First-principles data

DFT (LDA) run on Na2O (space group Fm-3m), +4.5% shear strain between [001] and [110] finished: conduction-band effective mass = 0.33 m_0
DFT (PBE) run on SiNb3C2N2 (space group P-6m2) finished: min. optical phonon freq. at Γ (imag. as negative) = -250.6 cm⁻¹
DFT (PBE) run on Ba3Cd2Sb4 (space group C2/m), -1% uniaxial strain along [010] finished: E(ε) − E(0) = 0.467 meV per atom, uniaxial stress σ (positive in tension) = -0.386 GPa
DFT (r2SCAN) run on 4H-Ge finished: single-crystal elastic constant C33 = 172.5 GPa, single-crystal elastic constant C44 = 47.05 GPa, Poisson's ratio (Hill) = 0.202, HV (empirical estimate) = 8.330 GPa, speed of sound (longitudinal, polycrystalline) = 5.294 km s⁻¹, aggregate shear-wave velocity VS = 3.234 km s⁻¹ [lab value: Ge (Fd-3m): Poisson's ratio 0.28, microindentation hardness 7.644 GPa, longitudinal speed of sound 5400 m/s, or 5.4 km/s (low frequency); Ge (cubic, Fd-3m): transverse speed of sound 3.207 km/s (0 K)]